Simulation summary

According to HSE06, LuS2 (P21/c, monoclinic) has a calculated least direct gap of 2.27 eV, a density of 6.90 g/cm³ and an energy above competing phases of 85 meV/atom.